Calculated properties

We ran r2SCAN+rVV10 on the reaction RuO4 → RuO4* (with its Ru=O added across a bond of the surface's Si, which opens) on SiO2(101) (α-cristobalite, OCH3 coverage 4.9 nm⁻²) (1.63 nm² cell) (remark: the product is barely a minimum) and found that its newly formed Ru-O bond length in the product is 1.99 angstrom and its newly formed O-Si bond length in the product is 1.67 angstrom.